r²SCAN gives Ni₆RuCu (space group P4/mmm) a minimum nickel–copper bond distance d_min of 2.48 Å, a nearest-neighbour spacing d(Ni–Ni) of 2.48 Å and a minimum nickel–ruthenium bond distance d_min of 2.52 Å.
r2SCAN+U gives Mg₃MnO₄ (space group Cmmm) a me* of 0.36 m_e.
r²SCAN gives La₂MnIr₄P₃ (space group P4̄m2) a per-atom electron population of the occupied Ir(5d) states of 7.9, an iridium 5d band centre (filled states only, Fermi level at zero) of -3.62 eV, a per-atom electron population of the occupied P(3p) states of 3.5 and a phosphorus 3p band centre (filled states only, Fermi level at zero) of -5.27 eV.
HSE06 gives Na₂ZnU₂(C₂O₄)₆·4H₂O (space group P1̄) a calculated minimum direct energy gap of 3.33 eV.
r2SCAN+rVV10 gives Rb2BiPuTe4 (space group P2/m) a principal EFG component Vzz at the Bi site of 7.14 ×10²¹ V/m², an EFG asymmetry parameter η at the Bi site of 0.80, a magnitude of e²qQ/h at the Bi site of 72.9 MHz and a maximum bismuth nuclear quadrupole resonance (NQR) frequency of 11.5 MHz.
r2SCAN+rVV10 gives Cs₃RuCl₆ (space group C2/m) a per-atom electron population of the occupied Cs(5p) states of 6.0, a centroid of the occupied Cs 5p PDOS (E_VBM = 0) of -7.97 eV, a per-atom electron population of the occupied Ru(4d) states of 6.5, a centroid of the occupied Ru 4d PDOS (E_VBM = 0) of -2.29 eV, a per-atom electron population of the occupied Cl(3p) states of 5.6 and a centroid of the occupied Cl 3p PDOS (E_VBM = 0) of -3.05 eV.
r2SCAN+rVV10 predicts that K₃Ag₃Sb₂ (space group R3̄m) has a me* of 0.30 m_e.
r²SCAN gives Ta₂Nb₃Mo₂ (space group C2/m) an average Bader volume of Ta of 17.5 Å³, an average Bader volume of Nb of 16.4 Å³ and an average Bader volume of Mo of 18.4 Å³.